DFT results

triclinic ordered Si0.5Ge0.5O2 in No. 1 was studied in SCAN (remark: doubtful: it includes the strain energy of another functional's geometry), where its energy relative to the P21 order equals -20.51 meV/atom.